First-principles data

HSE06 ΔSCF on r2SCAN geometries predicts that an O atom (neighbours Zn at 1.98 Å (which has 4 O), In at 2.14 Å (6 O), In at 2.23 Å (6 O), In at 2.24 Å (6 O)) in In-Ga-Zn oxide (amorphous, 3:1:2 metal atomic ratio) (non-defective cell, melt-quench realization 2) (remark: not checked against measurements; a learned potential made the glass) has an O 1s core-level binding energy shift relative to the O average in the defect-free film of -0.05 eV.
r2SCAN ΔSCF gives an O atom (neighbours Ga at 1.85 Å (which has 4 O), Ga at 1.96 Å (5 O), Zn at 2.08 Å (5 O), In at 2.19 Å (5 O)) in amorphous In-Ga-Zn oxide (In:Ga:Zn = 1:2:1) (defect-free, quenched sample 2) (remark: not checked against measurements; a learned potential made the glass) an O 1s core-level binding energy shift relative to the O average in the defect-free film of 0.32 eV.
r2SCAN ΔSCF gives an O atom (neighbours Ga at 1.87 Å (which has 4 O), In at 2.16 Å (5 O), In at 2.21 Å (5 O), In at 2.36 Å (5 O); 2.32 Å from the defect) at interstitial H (charge -1; as H on metal; nearest metals In at 2.1 Å, In at 2.1 Å, Zn at 2.7 Å, Ga at 2.7 Å and In at 2.7 Å) in a-InGaZnO<sub>4</sub> (remark: not checked against measurements; a learned potential made the glass; usually not the lowest form at this charge; without the cell's charged background, about 0.2 eV higher per unit of positive charge) an O 1s core-level binding energy shift relative to the O average in the defect-free film of -0.06 eV.
r2SCAN ΔSCF predicts that an O atom (neighbours Ga at 1.97 Å (which has 6 O), In at 2.10 Å (6 O), In at 2.11 Å (6 O), In at 2.40 Å (5 O)) in In-Ga-Zn oxide (amorphous, 5:1:3 metal atomic ratio) (non-defective cell, melt-quench realization 4) (remark: not checked against measurements; a learned potential made the glass) has an O 1s core-level binding energy shift relative to the O average in the defect-free film of -0.21 eV.
PBEsol ΔSCF on HSE06+D3(BJ) geometries gives an O atom (bonded to 3 Hf at 2.15 to 2.31 Å; 0.0 Å from the defect's centre; 2.0 Å into the amorphous HfO2 from the interface) at an O dangling bond (backed by three Hf) (charge -1; 2.0 Å into the amorphous HfO2 from the interface) in a stack of single-layer WS<sub>2</sub> with an amorphous HfO<sub>2</sub> overlayer (remark: atoms' shifts narrowly missed their lab check; one small model of the interface) a core-level shift (CLS) of O 1s from its mean binding energy inside the pristine (defect-free) amorphous HfO<sub>2</sub> of -0.67 eV, an initial-state component of the O 1s binding-energy shift, referenced to the average peak position inside the pristine a-HfO<sub>2</sub> of -0.44 eV and a final-state contribution to the O 1s core-level shift relative to the mean line inside defect-free amorphous HfO<sub>2</sub> of -0.23 eV.
r2SCAN ΔSCF on r2SCAN+rVV10 geometries gives an O atom (bonded to 3 Ir of the surface; accepting an H bond from O) of reacted H2O2 (split into H2O (on Ir) and O (on Ir)) on Ir(111) (clean surface) (coverage = 0.98/nm2) (remark: not checked against measurements; other products may be lower) a shift in oxygen 1s binding energy from that of oxygen bonded to hydrogen and oxygen in H<sub>2</sub>O<sub>2</sub> vapour, once the work function of the surface without the adsorbate is added of -4.97 eV, an initial-state part of the O 1s shift (relative to O bonded to H and O in gaseous H2O2, after adding the adsorbate-free surface's work function) of 1.06 eV and a final-state (screening) part of the O 1s shift (relative to O bonded to H and O in gaseous H2O2, after adding the adsorbate-free surface's work function) of -6.03 eV.
HSE06 ΔSCF on r2SCAN geometries gives a La dopant on a Hf site in ordered Hf<sub>0.5</sub>Zr<sub>0.5</sub>O<sub>2</sub> (space group No. 7) (polar orthorhombic phase, Hf and Zr in alternate (001) planes, charge -1, atom: O with 2 Zr at 2.11 to 2.24 Å, 1 Hf at 2.15 Å and 1 La at 2.43 Å, 2.4 Å from the defect) (remark: such values missed their lab check) an O 1s binding energy shift with respect to the corresponding site in the pristine bulk of -0.50 eV and an O 1s core-level shift with respect to the site-averaged pristine bulk value of -0.25 eV.
r2SCAN ΔSCF predicts that a N interstitial in baddeleyite (ZrO<sub>2</sub>) (charge +1, atom: O with 1 N at 1.46 Å and 3 Zr at 2.15 to 2.39 Å, 1.5 Å from the defect) (remark: such values missed their lab check) has an O 1s binding energy shift with respect to the corresponding site in the pristine bulk of 2.35 eV, an O 1s core-level shift with respect to the site-averaged pristine bulk value of 2.13 eV, an initial-state term of ΔE<sub>B</sub>(O 1s) (defective minus perfect crystal, same site) of 2.25 eV and a final-state term of the O 1s CLS (referenced to the equivalent site in the defect-free bulk) of 0.10 eV.
HSE06 ΔSCF on r2SCAN geometries gives an O atom (of a hydroxyl; neighbours In at 2.27 Å (which has 6 O), In at 2.31 Å (5 O), In at 2.41 Å (5 O); H at 0.979 Å; 0.98 Å from the defect) at interstitial H (charge -1; as a hydroxyl; nearest metals In at 2.6 Å, In at 2.7 Å, In at 2.7 Å, Zn at 2.9 Å and Zn at 3.1 Å) in non-crystalline In-Zn oxide of metal composition In:Zn = 1:1 (remark: a learned potential made the glass; metals trap two of the electrons, and in HSE06 such forms are almost never as stable as charge +1; includes a lasting rearrangement of the glass; without the cell's charged background, about 0.2 eV higher per unit of positive charge) an O 1s core-level binding energy shift relative to the O average in the defect-free film of 1.66 eV.
HSE06 ΔSCF predicts that an O atom (bonded to 2 Si at 1.63 to 1.64 Å with an angle of 125°; 3.1 Å from the defect's centre; 2.6 Å into the amorphous SiO2 from the interface at the Si face (0001) of 4H-SiC) at a Si dangling bond (backed by three C) with added F (charge 0; 0.1 Å into the 4H-SiC from the interface at the Si face (0001) of 4H-SiC) in a stack of model 2 of a 4H-SiC slab with SiO<sub>2</sub>-covered polar surfaces (remark: atoms' shifts narrowly missed their lab check; one small model of the interface) has an O 1s core-level shift (CLS) referenced to the same atom in the defect-free cell of -0.13 eV.
HSE06 ΔSCF gives an O atom (bonded to 3 Al at 1.77 to 2.01 Å; 4.5 Å from the defect's centre; 5.1 Å into the amorphous Al2O3 from the interface at the N face (000-1) of Al0.25Ga0.75N) at an O vacancy (charge +2; 3.2 Å into the amorphous Al2O3 from the interface at the N face (000-1) of Al0.25Ga0.75N) in a stack of Al<sub>2</sub>O<sub>3</sub>-on-Al<sub>0.25</sub>Ga<sub>0.75</sub>N heterostructure with (0001) substrate orientation (remark: atoms' shifts narrowly missed their lab check; one small model of the interface; the glass has partly ordered; includes a wider rearrangement of the stack; atoms move off their sites) a core-level shift (CLS) of O 1s from its mean binding energy inside the pristine (defect-free) amorphous Al<sub>2</sub>O<sub>3</sub> of -0.31 eV.
HSE06 ΔSCF on r2SCAN geometries predicts that an O atom (neighbours Ga at 1.80 Å (which has 4 O), Ga at 1.97 Å (5 O), In at 2.16 Å (6 O), In at 2.30 Å (5 O); 2.64 Å from the defect) at interstitial H (charge -1; as H on metal; nearest metals In at 1.9 Å, In at 1.9 Å, Ga at 2.7 Å, Ga at 2.8 Å and Ga at 3.3 Å) in non-crystalline In-Ga oxide of metal composition In:Ga = 1:2 (remark: not checked against measurements; a learned potential made the glass; usually not the lowest form at this charge; without the cell's charged background, about 0.2 eV higher per unit of positive charge) has an O 1s core-level binding energy shift relative to the O average in the defect-free film of 0.50 eV.
PBEsol ΔSCF on r2SCAN+rVV10 geometries predicts that an O atom (bonded to C and Si, and to Mo of the surface) of intact adsorbed SiMe3(OEt) on bare Mo(110) (coverage 0.89 per nm²) (remark: not checked against measurements) has a core-level O 1s binding-energy shift (relative to O bonded to C and Si in gaseous SiMe3(OEt), after adding the adsorbate-free surface's work function) of 0.17 eV.
r2SCAN ΔSCF gives a Sb dopant on a Si site in α-quartz SiO<sub>2</sub> (space group No. 154) (charge -1, atom: O with 1 Si at 1.59 Å and 1 Sb at 1.98 Å, 2.0 Å from the defect) (remark: such values missed their lab check) an O 1s core-level binding energy shift from the defect-free crystal of -2.36 eV, an initial-state O 1s binding-energy shift with respect to the pristine crystal of -1.68 eV and a screening contribution to the O 1s binding-energy shift with respect to the pristine crystal of -0.68 eV.
RPBE ΔSCF on r2SCAN+rVV10 geometries predicts that an O atom (in C2F3O; bonded to C, and to Si of the surface) of reacted CF3COOH (split into OH (on Co and Si) and C2F3O (on Co and Si)) on pristine CoSi<sub>2</sub>(111) terminated by a complete Si–Co–Si triple layer (coverage = 0.91/nm2) (remark: not checked against measurements; other products may be lower) has a BE(O 1s) + Φ(adsorbate-free surface) − BE(O 1s, O bonded to C in CF<sub>3</sub>COOH gas) of -2.47 eV.
PBEsol ΔSCF on r2SCAN geometries gives an O atom (bonded to 1 Ti at 1.96 Å and 2 Hf at 2.14 to 2.17 Å; 2.8 Å from the defect's centre; 1.9 Å into the monoclinic HfO2(010) from the electrode's outer plane) at an N vacancy (in the electrode's outer plane) in a stack of monoclinic HfO2(010) between TiN(001) electrodes with 7.5 more O per nm² (remark: atoms' shifts narrowly missed their lab check; one small model of the interface; includes a wider rearrangement of the stack; atoms move off their sites) an O 1s core-level shift (CLS) referenced to the same atom in the defect-free cell of 0.58 eV, an O 1s initial-state shift referenced to the same atom without the defect of 0.61 eV and a final-state (screening) contribution to the O 1s binding energy shift relative to the same atom in the defect-free structure of -0.03 eV.
PBEsol ΔSCF on HSE06 geometries gives an O atom (bonded to 2 Si at 1.62 to 1.64 Å with an angle of 140°; 3.3 Å from the defect's centre; 0.6 Å into the amorphous SiO2 from the Si/SiO2 interface at the channel's lower face) at a Si dangling bond (backed by three Si, a centre of the Pb family) (charge +1; 1.2 Å into the Si from the Si/SiO2 interface at the channel's lower face) in a stack of HfO2/SiO2 on Si(110) (remark: atoms' shifts narrowly missed their lab check; one small model of the interface; a final state kept from drawing electrons into an empty level) an O 1s core-level shift (CLS) referenced to the same atom in the defect-free cell of 0.32 eV, an O 1s initial-state shift referenced to the same atom without the defect of 0.45 eV and a final-state (screening) contribution to the O 1s binding energy shift relative to the same atom in the defect-free structure of -0.13 eV.
HSE06 ΔSCF on r2SCAN geometries predicts that Li on In's site in bixbyite In2O3 (space group Ia-3) (charge 0, on the In site with 6 O at 2.13 to 2.23 Å, atom: O with 1 O at 1.51 Å, 1 Li at 2.10 Å and 2 In at 2.32 to 2.36 Å, 2.1 Å from the defect) (remark: such values missed their lab check) has an O 1s core-level binding energy shift from the defect-free crystal of 1.87 eV.
PBEsol ΔSCF on r2SCAN+rVV10 geometries predicts that a surface O atom (bonded to 6 La; 1.9 Å below the adsorbate-free surface's top heavy atom) beside the adsorbed product of the step Hf(NMe2)4 → Hf(NMe2)3* + NMe2* on clean (0001) surface of hexagonal La<sub>2</sub>O<sub>3</sub> (coverage = 0.83/nm2) (remark: its lab check passed, but had no case like this; the substrate's O line converged slowly; the product may have lower forms; a little less sure, as it converged slowly) has an O 1s binding energy shift relative to the substrate peak of -0.25 eV.
PBEsol ΔSCF on HSE06 geometries predicts that an O atom (bonded to 1 Si at 1.61 Å and 1 Hf at 2.12 Å with an angle of 126°; 0.7 Å into the amorphous SiO2 from the interface) in a stack of orthorhombic Hf0.5Zr0.5O2(100) on amorphous SiO2 (remark: atoms' shifts narrowly missed their lab check; one small model of the interface; the alloy is an ordered stand-in; includes this model's interface dipole) has an O 1s photoelectron peak shift in binding energy, zeroed at the mean line within the orthorhombic Hf<sub>0.5</sub>Zr<sub>0.5</sub>O<sub>2</sub> film of -0.28 eV, an initial-state part of the O 1s shift (relative to the mean line inside the orthorhombic Hf0.5Zr0.5O2) of -0.94 eV and a final-state (screening) part of the O 1s shift (relative to the mean line inside the orthorhombic Hf0.5Zr0.5O2) of 0.66 eV.
HSE06 ΔSCF gives an O atom (bonded to 1 Ga at 1.81 Å, 1 Zn at 1.88 Å and 1 In at 2.16 Å; 1.7 Å into the amorphous InGaZnO4 from the interface) in a stack of a-Al<sub>2</sub>O<sub>3</sub> on a-InGaZnO<sub>4</sub> (remark: atoms' shifts narrowly missed their lab check; one small model of the interface) an O 1s core-electron binding energy shift (ΔCEBE), with the a-InGaZnO<sub>4</sub> interior average set to zero of -0.69 eV.
PBEsol ΔSCF on r2SCAN geometries predicts that a Cl dopant on an O site in β-Ga<sub>2</sub>O<sub>3</sub> (space group No. 12) (charge +1, on the O site with 3 Ga at 1.84 to 1.94 Å, atom: O with 4 Ga at 1.89 to 2.06 Å, 2.9 Å from the defect) (remark: such values missed their lab check) has an O 1s binding energy shift with respect to the corresponding site in the pristine bulk of 0.53 eV and an O 1s core-level shift with respect to the site-averaged pristine bulk value of 0.64 eV.
PBEsol ΔSCF on r2SCAN geometries predicts that an O dopant on a C site complexed with a C vacancy defect in 4H-SiC (space group No. 186) (4H polytype, charge 0, on the C site with 4 Si at 1.89 Å and the C site with 4 Si at 1.88 to 1.90 Å, atom: O with 3 Si at 1.84 to 1.85 Å, part of the defect) (remark: such values missed their lab check) has an O 1s core-level binding energy shift relative to substitutional O on the C site in charge state +2 of -1.09 eV.
r2SCAN ΔSCF predicts that an O atom (bonded to 5 Hf at 2.24 to 2.70 Å; 4.3 Å into the amorphous HfO2 from the electrode's outer plane) in a stack of amorphous HfO<sub>2</sub> sandwiched between TaN(001) electrodes (remark: atoms' shifts narrowly missed their lab check; one small model of the interface; the shift's zero is unsure by a few tenths of an eV) has an O 1s core-level shift with respect to the mean binding energy in a-HfO<sub>2</sub> 3–5.5 Å from the metal of -0.04 eV.
r2SCAN ΔSCF predicts that a Sn dopant on a Zn site complexed with a H interstitial in wurtzite ZnO (charge +1, atom: O with 1 H at 0.98 Å and 3 Zn at 2.03 to 2.04 Å, 1.0 Å from the defect) (remark: such values missed their lab check) has an O 1s core-level binding energy shift from the defect-free crystal of 1.69 eV, an initial-state O 1s binding-energy shift with respect to the pristine crystal of 1.18 eV and a screening contribution to the O 1s binding-energy shift with respect to the pristine crystal of 0.51 eV.
HSE06 ΔSCF on r2SCAN geometries gives the O atom (of those within 4 Å) whose 1s level changes most at interstitial H (charge -1) in amorphous In-Zn oxide (In:Zn = 2:1) (remark: not checked against measurements; a learned potential made the glass; without the cell's charged background, about 0.2 eV higher per unit of positive charge; some sites aren't minima in HSE06; most sites probably have a lower form) a mean O 1s core-level binding-energy shift over 8 sites (relative to the O mean in the defect-free film) of -0.22 eV, an O 1s chemical shift with respect to the average O 1s binding energy in the defect-free film, lowest of 8 sites of -0.61 eV and a highest O 1s core-level shift among 8 sites, relative to the mean O 1s binding energy of the defect-free film of 0.11 eV.
HSE06 ΔSCF gives an O atom (bonded to 2 Si at 1.62 to 1.65 Å with an angle of 150°; 3.5 Å from the defect's centre; 0.1 Å into the amorphous SiO2 from the interface) at a Si dangling bond (backed by three Si, a centre of the Pb family) (charge 0; spin moment 1 μB; 1.2 Å into the Si from the interface) in a stack of SiO<sub>2</sub>/Si(110) (model 2) (remark: atoms' shifts narrowly missed their lab check; one small model of the interface; the mean of any spin-split line) a core-level shift (CLS) of O 1s from its mean binding energy inside the pristine (defect-free) amorphous SiO<sub>2</sub> of -0.99 eV.
r2SCAN ΔSCF gives an O atom (neighbours Zn at 1.95 Å (which has 4 O), Zn at 2.01 Å (4 O), Zn at 2.01 Å (4 O), In at 2.19 Å (5 O)) in non-crystalline In-Zn oxide of metal composition In:Zn = 1:5 (non-defective cell, melt-quench realization 2) (remark: not checked against measurements; a learned potential made the glass) an O 1s core-level binding energy shift relative to the O average in the defect-free film of 0.08 eV.
PBEsol ΔSCF on r2SCAN geometries gives Si on Al's site in alpha-Al2O3 (space group R-3c) (charge +1, atom: O with 1 Si at 1.76 Å and 3 Al at 1.90 to 2.10 Å, 1.8 Å from the defect) (remark: such values missed their lab check) an O 1s core-level binding energy shift from the defect-free crystal of 0.81 eV.
PBEsol ΔSCF on r2SCAN+rVV10 geometries predicts that an O atom (bonded to C and Ti, and to Si of the surface; one of 2 alike) of intact adsorbed Ti(OMe)4 on clean (100) surface of silicon with p(2×2) ordering of buckled dimers (coverage = 0.85/nm2) (remark: not checked against measurements) has a core-level O 1s binding-energy shift (relative to O bonded to C and Ti in gaseous Ti(OMe)4) of 0.94 eV.
HSE06 ΔSCF on r2SCAN geometries gives an O atom (neighbours Ga at 1.86 Å (which has 4 O), Zn at 1.95 Å (4 O), Zn at 1.97 Å (4 O), Zn at 2.20 Å (4 O)) in non-crystalline Ga-Zn oxide of metal composition Ga:Zn = 1:2 (non-defective cell, melt-quench realization 2) (remark: not checked against measurements; a learned potential made the glass) an O 1s core-level binding energy shift relative to the O average in the defect-free film of 0.39 eV.
HSE06 ΔSCF predicts that an O atom (bonded to 4 Al at 1.82 to 2.29 Å; 5.4 Å into the amorphous Al2O3 from the interface) in a stack of Al<sub>2</sub>O<sub>3</sub> layer on the (001) surface of silicon (remark: atoms' shifts narrowly missed their lab check; one small model of the interface) has an O 1s core-electron binding energy shift (ΔCEBE), with the a-Al<sub>2</sub>O<sub>3</sub> interior average set to zero of 0.50 eV.